DFT results

formula  symmetry  theory  bulk modulus [GPa]
Sr(VO)2(PO4)2·4H2O  Cc  r2SCAN+U  80